Calculated properties

crystal  space group  functional  spectral width of the hyperbolic region [eV]  metric chroma (C*)  CIELAB L*  CIELAB a*  b* color value (+ yellow, − blue)  minimum plasma energy over polarizations [eV]
Ta3Se2  I4/mmm  r2SCAN+rVV10  0.44  10  76  0.00  10  1.46